Compound	Case	Functional	Remark	Solution energy (taking up rutile SnO2 and giving off monoclinic ZrO2) [eV per Sn]	Doping-induced change in the vacuum level difference (dopant-side surface minus opposite surface) [eV]
a free-standing (001) film of 6 cation layers cut from monoclinic (P21/c) ZrO2	2×1 cell, bare, doped with 1 Sn for Zr per 54 Å² cell, dopants in the outermost cation layer	LDA on r2SCAN+rVV10 geometries	not checked against measurements	0.179	0.26